DFT results

According to AMSET without the carriers' screening of phonons (r2SCAN's bands fitted to HSE06's, with spin-orbit coupling), Ti2CaSrGe2O10 in P21 has a polar optical phonon (POP) fraction of intrinsic hole scattering at 900 K of 98 %, a thermoelectric power factor (PF) anisotropy ratio, best/worst axis, with hole doping optimized for the best axis (AMSET, T = 900 K) of 5.5, an AMSET best-axis power factor S²σ at optimal hole doping at 900 K of 2.4 μW/(cm K²), an AMSET electrical conductivity at 900 K for a hole concentration of 10¹⁹ cm⁻³ of 0.00 S/cm and an AMSET carrier mobility at a p-type doping level of 10¹⁹ cm⁻³ and T = 900 K of 0.0 cm²/Vs.
According to AMSET without the carriers' screening of phonons (r2SCAN's bands fitted to HSE06's, with spin-orbit coupling), Zn2SeS in P-4m2 has a polar optical phonon (POP) fraction of intrinsic hole scattering at 900 K of 94 %, a thermoelectric power factor (PF) anisotropy ratio, best/worst axis, with hole doping optimized for the best axis (AMSET, T = 900 K) of 1.3, an AMSET best-axis power factor S²σ at optimal hole doping at 900 K of 18.3 μW/(cm K²), an AMSET electrical conductivity at 900 K for a hole concentration of 10¹⁹ cm⁻³ of 11 S/cm and an AMSET carrier mobility at a p-type doping level of 10¹⁹ cm⁻³ and T = 900 K of 7 cm²/Vs.
At the AMSET without the carriers' screening of phonons (r2SCAN's bands fitted to HSE06's, with spin-orbit coupling) level, In2Zn3Te6 in R3 shows a polar optical phonon (POP) fraction of intrinsic hole scattering at 900 K of 93 %, a thermoelectric power factor (PF) anisotropy ratio, best/worst axis, with hole doping optimized for the best axis (AMSET, T = 900 K) of 1.2, an AMSET best-axis power factor S²σ at optimal hole doping at 900 K of 15.3 μW/(cm K²), an AMSET electrical conductivity at 900 K for a hole concentration of 10¹⁹ cm⁻³ of 23 S/cm and an AMSET carrier mobility at a p-type doping level of 10¹⁹ cm⁻³ and T = 900 K of 14 cm²/Vs.
At the AMSET without the carriers' screening of phonons (r2SCAN's bands fitted to HSE06's, with spin-orbit coupling) level, Sn2Sr3O7 in Cmc21 shows a polar optical phonon (POP) fraction of intrinsic hole scattering at 900 K of 98 %, a thermoelectric power factor (PF) anisotropy ratio, best/worst axis, with hole doping optimized for the best axis (AMSET, T = 900 K) of 2.5, an AMSET best-axis power factor S²σ at optimal hole doping at 900 K of 1.2 μW/(cm K²), an AMSET electrical conductivity at 900 K for a hole concentration of 10¹⁹ cm⁻³ of 0.00 S/cm and an AMSET carrier mobility at a p-type doping level of 10¹⁹ cm⁻³ and T = 900 K of 0.0 cm²/Vs.